[r2SCAN ΔSCF on r2SCAN+rVV10 geometries] bare Co(0001), surface Co atom (bonded to 9 Co, and to Cl of the adsorbate; level with the adsorbate-free surface's top heavy atom; one of 8 alike) beside reacted InCl3 (split into In (on Co) and 3 × Cl (on Co)), coverage 1.19 per nm² (remark: its lab check passed, but had no case like this; other products may be lower; about the mean of a spin-split line): core-level Co 2p3/2 binding-energy shift (relative to the substrate's own line) = -0.13 eV, initial-state part of the Co 2p3/2 shift (relative to the substrate's own line) = -0.14 eV, final-state (screening) part of the Co 2p3/2 shift (relative to the substrate's own line) = 0.01 eV